Simulation summary

Within PBEsol+SOC, platinum replacing vanadium in Mg3V2O8 (magnesium vanadium oxide) in Cmce (1 in 4) is found to have a calculated ε(lowest unoccupied) − ε(highest occupied) of 0.671 eV.

Neutral lead on the tellurium site in Pb2SeTe in Pmmn (32-atom cell) was studied in LDA, where its calculated ε(lowest unoccupied) − ε(highest occupied) equals 0.000 eV.

Within HSE06, germanium replacing carbon (site 5 of 8) in Ti3Si5C8 in R3m (12.5% Ge) is found to have a calculated ε(lowest unoccupied) − ε(highest occupied) of 0.000 eV.

A neutral germanium monovacancy (site 2 of 2) in GeSi2 in P2/m (48-atom cell) was studied in LDA, where its calculated ε(lowest unoccupied) − ε(highest occupied) equals 0.000 eV.